| Compound | Case | Functional | Remark | E(solute at its most stable site on either fracture surface) − E(solute on a substitutional site in bulk Ru) [eV] |
|---|---|---|---|---|
| V at the (11-21)[1-100] symmetric tilt grain boundary of hcp Ru | 1 solute atom per 0.84 nm² | DFT-r2SCAN | not checked against measurements; the host has moments that may be an artifact | -0.36 |